{"formula": "In2O3 in the amorphous state", "case": "O atom (neighbours In at 2.07 Å (which has 4 O), In at 2.11 Å (5 O), In at 2.16 Å (6 O); 2.58 Å from the defect) at an O vacancy (charge 0; the missing O was bonded to 3 In; nearest metals In at 1.7 Å, In at 2.1 Å, In at 2.3 Å, In at 3.3 Å and In at 4.0 Å), 1 eV broadening, energy scale calibrated to ZnO's measured peak", "xc": "r²SCAN with a full core hole", "remark": "such values missed their lab check; a learned potential made the glass; the structure isn't a minimum in HSE06; it may ionize in a larger cell", "O K-edge onset energy (σ = 0.25 Mb) [eV]": 530.91, "O K-edge XAS centroid (528–548 eV) [eV]": 538.04, "O K-edge XANES peak energy (peak 1 of 2) [eV]": 532.7, "absorption peak position E_peak at the O K edge (peak 2 of 2) [eV]": 537.8}
{"formula": "surface reaction Co(CH3)Cl(ads) + H(ads) → CoCl(ads) + CH4(ads) on Al/Co-terminated CoAl(110)", "xc": "harmonic transition-state theory on RPBE//rev-vdW-DF2", "remark": "the program warned about an electronic state; the saddle is only one stage's, and another may be higher; DFT didn't follow the whole path", "log10 of the reverse rate coefficient in s⁻¹ per surface site at 300 °C, for unit coverages of the reacting species": 0.1}